DFT results

r2SCAN meta-GGA predicts that Ti$_2$AlN (titanium aluminum nitride) in P6$_3$/mmc (Mn+1AXn (MAX) phase, pulled along [2$\bar{1}$$\bar{1}$0], remaining stress components fully relaxed) (remark: past the first instability in r2SCAN) has a shortest Al-Al distance (among the unstrained crystal's neighbours, at the highest stress) of 3.1 Å, a longest Al-Al distance (among the unstrained crystal's neighbours, at the highest stress) of 3.72 Å, a shortest Ti-N distance (among the unstrained crystal's neighbours, at the highest stress) of 1.97 Å, a longest Ti-N distance (among the unstrained crystal's neighbours, at the highest stress) of 2.31 Å, a shortest Ti-Al distance (among the unstrained crystal's neighbours, at the highest stress) of 2.87 Å and a longest Ti-Al distance (among the unstrained crystal's neighbours, at the highest stress) of 2.89 Å.